Computed values

Within r²SCAN, tetragonal AuNiLaGe2 (I-4m2, tetragonal) is found to have an Im ε_inter at ħω = 0.5 eV of 26, an Im ε_inter at ħω = 0.75 eV of 27, an Im ε_inter at ħω = 1 eV of 18, an Im ε_inter at ħω = 1.25 eV of 12, an Im ε_inter at ħω = 1.5 eV of 13 and an Im ε_inter at ħω = 2 eV of 15.
Within r²SCAN, SrYAgF6 (P-31c) is found to have an yttrium electric field gradient (V_zz) of 2.47 ×10²¹ V/m², an asymmetry parameter of the electric field gradient at Y of 0.00, a fluorine electric field gradient (V_zz) of -2.73 ×10²¹ V/m² and an asymmetry parameter of the electric field gradient at F of 0.60.
Within r²SCAN, tetragonal CrZr2Si2 (P4/mbm, tetragonal) is found to have a smallest silicon–silicon separation d_min of 2.43 Å, a shortest Cr–Si bond length of 2.57 Å and a shortest Zr–Si bond length of 2.70 Å.
Within r2SCAN+U, PuVO5 (C2/c) is found to have a magnetic moment per atom of 0.43 Bohr magnetons per atom.
Within r2SCAN+rVV10, monoclinic Th2PbK2Te6 (C2/m, monoclinic) is found to have a mean atomic volume of 40.2 Å3/atom.
trigonal NiN8H12O6 (P-3c1, trigonal) was studied in r2SCAN+rVV10, where its size of the O NMR quadrupolar coupling C_Q equals 13.3 MHz and its highest-frequency O NQR line equals 3.61 MHz.
Within r2SCAN+U, triclinic GaFeBi2O6 (P1, triclinic) is found to have a Pugh ratio (K/G) of 1.77, a longitudinal acoustic velocity of 4.24 km/s, a sound velocity v_T (shear mode) of 2.41 km/s, an average speed of sound of 2.68 km/s, a Debye temperature (Θ_D) of 336 K and a theoretical minimum κ_L of 0.89 W m-1 K-1.
NaLiLa2Ti4O12 (P1) was studied in r2SCAN + SOC, where its SOC-induced valence-band spin splitting equals 0.00 meV and its conduction-electron spin splitting equals 0.00 meV.